{"formula": "decomposition of *RhCl(PF₃)₂ to *RhCl(PF₃) and *PF₃ on C₂H₅-modified Rh(111) (C₂H₅ coverage 5.1 nm⁻²)", "case": "lateral cell area: 1.57 nm²", "xc": "harmonic transition-state theory on rev-vdW-DF2", "remark": "this method missed its lab check on clean surfaces' barriers; may be too fast, as any rise to the separated fragments isn't counted", "log10 of the forward rate constant in s⁻¹ at 200 °C": 10.6, "log10 of the forward rate constant in s⁻¹ at 300 °C": 11.0, "log10 of the forward rate constant in s⁻¹ at 400 °C": 11.2, "log₁₀ of the reaction probability per gas-surface collision at 300 °C, without blocking by the layer": 0.0}
{"formula": "fourth transition state in the aqueous cleavage of the Si-O bond of Si(NH2)2(OH)-OSiH3 (a cluster model of silicon oxynitride) by H3PO4", "case": "3 further explicit waters, etchant at 1 mol/L, associative path; at this point: 2 H transfers", "xc": "B3LYP-D4/C-PCM", "d(Si–O) for the bond to the leaving group [angstrom]": 1.834, "magnitude of the imaginary wavenumber [cm⁻¹]": 608}